DFT results

magnesium zirconium nickel antimonide (MgZrNi2Sb2) in I-42d, No. 122, at 600 K | r2SCAN meta-GGA | cubic anharmonic force as a percentage of the harmonic force at classical thermal displacements: 19 | percentage share of four-phonon interactions in the scattering of heat-conducting phonons: 7 | coherences' conductivity κC as a percentage of total lattice thermal conductivity: 7
CuK5PoO2 in P4/mmm, No. 123 | r2SCAN+rVV10 | specific heat capacity at constant volume cV (T = 298 K): 0.416 kJ/(kg K)